Simulation summary

HSE06 + spin-orbit coupling run on cubic Ag₄O₄STe (No. 198) finished: intrinsic carrier density at 900 K = 3.6e+15 cm⁻³
r2SCAN+U+rVV10 shifted to the HSE06 gap run on Li2Mn2Cl7 (C2/m) finished: direct-transition absorption coefficient α(589 nm) = 14 per μm, ideal solar cell efficiency for a 0.5 μm thick absorber with direct absorption only = 30.8 %
r2SCAN run on hexagonal IrMg₃Ru₂Sn₃ (No. 189) finished: zz component of the Ir electric-field-gradient tensor in its principal axis system = 17.9 ×10²¹ V/m², ηQ(Ir) = 0.00, Ir quadrupolar coupling constant CQ (absolute value) = 353 MHz, maximum iridium nuclear quadrupole resonance (NQR) frequency = 176 MHz
r2SCAN with HSE06 band edges run on orthorhombic AgNiS₃Sb (No. 19), manganese substitutional on nickel, at the allowed chemical potentials that minimize its formation energy (remark: further charges may be stable) finished: defect formation energy at mid-gap = 0.61 eV
r2SCAN + spin-orbit coupling run on NbCo (Cmcm) finished: Co orbital moment for magnetization along the a axis = 0.040 μ_B, orbital contribution to the Nb magnetic moment with spins oriented along the c axis = 0.012 μ_B
r2SCAN + spin-orbit coupling run on tetragonal CrPdV (No. 129) finished: anisotropy constant K = -0.23 MJ/m³, magnetic anisotropy ΔE = -0.030 meV per magnetic atom
r2SCAN+rVV10 with HSE06 band edges run on Mo (110)/1L BiOCl (remark: the sheet didn't stay whole; this method failed a lab check: a barrier's change between two contacts, against spectra) finished: n-type SBH = -0.259 eV
r2SCAN shifted to the HSE06 gap run on Na4FeO4 (P-1) finished: photon energy at which the direct absorption coefficient reaches 10 μm⁻¹ = 2.88 eV
r2SCAN + spin-orbit coupling run on Co4Ir3 (Immm) finished: anisotropy constant K = 12.8 MJ/m³, magnetic anisotropy ΔE = 1.8 meV per magnetic atom
r2SCAN run on c-BN (001)–Lu interface finished: interfacial energy = 0.76 J m⁻²
r2SCAN + spin-orbit coupling run on LaNbNi10 (Pmmm) finished: anisotropy constant K = 0.029 MJ/m³, magnetic anisotropy ΔE = 0.0028 meV per magnetic atom
GW (G0W0@r2SCAN) run on monoclinic Cu₂MgSSe₃Si (No. 8) finished: calculated direct band gap = 2.37 eV, calculated Eg (with SOC) = 2.35 eV, calculated SOC-corrected minimum direct gap = 2.35 eV
r2SCAN run on tetragonal FeNi₂Pd₉ (No. 123) finished: ΔHf = -0.04 eV/atom
r2SCAN+rVV10 run on SiO₂ (001) [P4₁2₁2] covered by TiC (100) [Fm3̄m] (remark: this method failed a lab check: work of separation) finished: work of separation (WoS) = 0.60 J m⁻²
r2SCAN run on monoclinic Sb₂Y₅ (No. 15) finished: paramagnetic Curie–Weiss temperature = 242 K
r2SCAN run on tetragonal F₄Fr₂Yb (No. 139) finished: transport spin polarisation = 10 %
r2SCAN run on monoclinic Cu₂HgS₃SiTe (No. 8) finished: Hg quadrupolar coupling constant CQ (absolute value) = 178 MHz, maximum mercury nuclear quadrupole resonance (NQR) frequency = 95.3 MHz, ηQ(Si) = 0.06
r2SCAN run on a-Sc₀.₉Y₀.₁O₁.₅/GaN gate stack (remark: a learned potential made the glass) finished: mass density of the insulator = 3.892 g/cm3, ion-clamped dielectric constant of the insulator = 4.216
r2SCAN+U run on orthorhombic Cs₂F₆V (No. 71) finished: rms displacement of V along the a axis at 298 K = 0.152 Å
r2SCAN run on hexagonal As₂IrTi₆ (No. 189), 193Ir Mössbauer spectroscopy finished: Ir Mössbauer ΔEQ = 6.87 mm/s, zz component of the Ir electric-field-gradient tensor in its principal axis system = 44.6 ×10²¹ V/m², ηQ(Ir) = 0.01
r2SCAN run on cubic Au₃Bi₄O₁₂ (No. 204) finished: zz component of the Au electric-field-gradient tensor in its principal axis system = 15.0 ×10²¹ V/m², ηQ(Au) = 0.18
HSE06 run on melt-quenched amorphous AlN (atomic ratio Al:N = 50:50), copper substitutional on aluminum (remark: this method missed its lab check in oxides; a learned potential made the glass) finished: standard deviation of the site distribution of vertical levels for the 0 to -1 transition, referenced to the valence band top = 0.41 eV, standard deviation of the site distribution of vertical levels for the -1 to -2 transition, referenced to the valence band top = 0.59 eV, standard deviation of the site distribution of vertical levels for the -2 to -1 transition, referenced to the valence band top = 0.35 eV
r2SCAN+rVV10 with HSE06 band edges run on Pa-3 CuS2(100) on Fm-3m PbS(100) (remark: this method failed a lab check: a barrier's change between two metals on one substrate) finished: n-type SBH = 0.51 eV
r2SCAN run on orthorhombic Au₂IrZn₈ (No. 71) finished: zz component of the Ir electric-field-gradient tensor in its principal axis system = -6.64 ×10²¹ V/m², ηQ(Ir) = 0.52, Ir quadrupolar coupling constant CQ (absolute value) = 131 MHz, maximum iridium nuclear quadrupole resonance (NQR) frequency = 68.5 MHz, zz component of the Au electric-field-gradient tensor in its principal axis system = 11.8 ×10²¹ V/m², ηQ(Au) = 0.40
r2SCAN with HSE06 band edges run on zincite (zinc monoxide), indium substitutional on zinc (remark: further charges may be stable) finished: (+/0) donor level above the valence band = 2.49 eV; vs experiment: ZnO (P63mc): defect level below the conduction band 63.2 meV (for In, donor, In on Zn site, photoluminescence)
r2SCAN+rVV10 run on monoclinic AuPaTe₄Tl (No. 11) finished: zz component of the Au electric-field-gradient tensor in its principal axis system = -18.0 ×10²¹ V/m², ηQ(Au) = 0.77, Au quadrupolar coupling constant CQ (absolute value) = 238 MHz, maximum gold nuclear quadrupole resonance (NQR) frequency = 130 MHz
r2SCAN+rVV10 and r2SCAN run on W3Te4Se2 (P-6m2) finished: Fröhlich α (holes) = 0.053, polaron binding energy for holes = 1.4 meV, polaron mass for holes = 0.68 mₑ
HSE06 run on rhombohedral perovskite lanthanum aluminium oxide, complex formed by a nitrogen substitutional on oxygen and the aluminum vacancy (remark: shallow levels aren't counted) finished: most negative thermodynamically stable charge state = -4 e
r2SCAN run on tetragonal PtZr₄ (No. 139) finished: number of electrons per f.u. not assigned to any atom = 0.18
r2SCAN run on rhombohedral Au₂PdSn₃ (No. 167) finished: Au quadrupolar coupling constant CQ (absolute value) = 202 MHz, maximum gold nuclear quadrupole resonance (NQR) frequency = 101 MHz
r2SCAN with hybrid band edges run on a-Ti₀.₈Zn₀.₂O₁.₈/1L WS₂ gate stack (remark: a learned potential made the glass; this method failed its lab check) finished: barrier height for electrons going from the semiconductor to the insulator = 0.38 eV
r2SCAN run on rhombohedral Au₂In₇Sr₃ (No. 166) finished: zz component of the Au electric-field-gradient tensor in its principal axis system = -10.2 ×10²¹ V/m², ηQ(Au) = 0.00, Au quadrupolar coupling constant CQ (absolute value) = 135 MHz, maximum gold nuclear quadrupole resonance (NQR) frequency = 67.5 MHz